Simulation summary

Sc₂AsSe (#123), neutral As on the Sc site (As_Sc) (next to 4 As and 2 Se), supercell size: 32 atoms by BEEF-vdW => N(E) within ~0.4 eV of E_F 0.470 states/eV per atom
Ca2IrInN (P4/mmm), Al substituting for In, 1 in 6 by r2SCAN+SOC => N(E) within ~0.4 eV of E_F 0.426 states/eV per atom
BaZnIn₄ (#11), Eu on the Ba site (Eu_Ba), 1/4 substitution by DFT-r2SCAN => N(E) within ~0.4 eV of E_F 0.469 states/eV per atom, near-E_F spin polarization 18.91 %, net magnetic moment of the simulation cell (spin only) 7 μB, largest local spin magnetic moment μ_spin 6.952 μB
Ag₃Al (#15) by N12 => N(E) within ~0.4 eV of E_F 0.290 states/eV per atom
CaCu₂O₃ (#59), H on the O site (H_O) (4-fold site), 8.33% H-doped by DFT-r2SCAN => N(E) within ~0.4 eV of E_F 0.272 states/eV per atom
Ti₆MnP₂ (#157), vanadium on the Ti site (12-fold site), 1/18 substitution by DFT-PBEsol => N(E) within ~0.4 eV of E_F 0.964 states/eV per atom
BaFeAl3 (Pm-3m), neutral C interstitial, 35-atom cell by DFT-r2SCAN => N(E) within ~0.4 eV of E_F 0.333 states/eV per atom
TiMoC₂ (#160), Si on the C site (Si_C) (site 2 of 2), 7.14% Si-doped by DFT-HSE06 => N(E) within ~0.4 eV of E_F 0.074 states/eV per atom